First-principles data

Calculations on rhombohedral Rb2KAg3Sb2 (R-3m, no. 166) with PET-OMat-S (machine-learned potential) yield a lowest optical-branch frequency at the BZ center (negative for an imaginary mode) of 34.72 1/cm. Calculations on Pt5Cu (Amm2) with MEAM (force field) yield a lowest optical-branch frequency at the BZ center (negative for an imaginary mode) of 63.86 1/cm. Calculations on tetragonal LaCoIn6 (P4/mmm, no. 123) with HSE03 yield a lowest optical-branch frequency at the BZ center (negative for an imaginary mode) of 18.15 1/cm. With PBEsol, we obtain for InAl5As3Bi3 (P3m1) a lowest optical-branch frequency at the BZ center (negative for an imaginary mode) of 24.53 1/cm. Calculations on trigonal FeNi2 (P-3m1, no. 164) with PBEsol yield a lowest optical-branch frequency at the BZ center (negative for an imaginary mode) of 124.6 1/cm. With PET-OMat-S (machine-learned potential), we obtain for Ge2SeTe (P4/mmm) a lowest optical-branch frequency at the BZ center (negative for an imaginary mode) of -113.0 1/cm. With HSE06, we obtain for LaYNi4Ga2 (P-6m2) a lowest optical-branch frequency at the BZ center (negative for an imaginary mode) of 57.31 1/cm. Calculations on tetragonal Ti4MnMoNi2 (P4/mmm, no. 123) with SevenNet-l3i5 (machine-learned potential) yield a lowest optical-branch frequency at the BZ center (negative for an imaginary mode) of -36.30 1/cm. Calculations on cubic CrAu3 (Pm-3m, no. 221) with r2SCAN yield a lowest optical-branch frequency at the BZ center (negative for an imaginary mode) of 80.21 1/cm. Calculations on orthorhombic Ag2UO4 (Cmmm, no. 65) with r2SCAN yield a lowest optical-branch frequency at the BZ center (negative for an imaginary mode) of -31.66 1/cm. Calculations on tetragonal Ti2CrIr2NiAl2 (P-4m2, no. 115) with PBEsol yield a lowest optical-branch frequency at the BZ center (negative for an imaginary mode) of 115.7 1/cm. With PBEsol, we obtain for TiCrIrZn (F-43m) a lowest optical-branch frequency at the BZ center (negative for an imaginary mode) of 181.4 1/cm. Calculations on monoclinic FeAg2CuO4 (P2/m, no. 10) with PET-OMat-S (machine-learned potential) (remark: doubtful: it relaxed to a cell whose proportions differ from the given one's by over 8%) yield a lowest optical-branch frequency at the BZ center (negative for an imaginary mode) of 81.61 1/cm. Calculations on tetragonal CuSc4AlTe8 (P-42m, no. 111) with PET-OMat-S (machine-learned potential) yield a lowest optical-branch frequency at the BZ center (negative for an imaginary mode) of 12.94 1/cm. With PBEsol, we obtain for trigonal CsGeSbI6 (P312, no. 149) a lowest optical-branch frequency at the BZ center (negative for an imaginary mode) of 16.25 1/cm, a relative permittivity ε_r (electronic contribution, averaged over directions) of 4.870 and a long-wavelength index of refraction (isotropic average) of 2.207. Calculations on trigonal CoNi3Au3In3 (P3m1, no. 156) with SevenNet-l3i5 (machine-learned potential) yield a lowest optical-branch frequency at the BZ center (negative for an imaginary mode) of 38.27 1/cm.